With r2SCAN, we obtain for the (110) surface of MgGeAs2 in I-42d (remark: on (110), next to As and Mg) an energy barrier for H<sub>2</sub> dissociation from the molecularly adsorbed state (r²SCAN) of 0.90 eV, a DFT-r2SCAN reaction barrier for H<sub>2</sub> dissociation starting from the free molecule and clean surface of 0.784 eV, an adsorption energy ΔE<sub>ads</sub> of H<sub>2</sub> dissociated into neighboring fragments, calculated with r2SCAN of 0.74 eV and a r²SCAN transition state energy for dissociative chemisorption of H<sub>2</sub> of 0.78 eV.
Calculations on Cd1 Cu2 Ge1 Se1 Te3 (010) in Cm, #8 with r2SCAN (remark: on (010), next to Cu) yield an energy barrier for H<sub>2</sub> dissociation from the molecularly adsorbed state (r²SCAN) of 0.66 eV, a DFT-r2SCAN reaction barrier for H<sub>2</sub> dissociation starting from the free molecule and clean surface of 0.587 eV and a r²SCAN transition state energy for dissociative chemisorption of H<sub>2</sub> of 0.59 eV.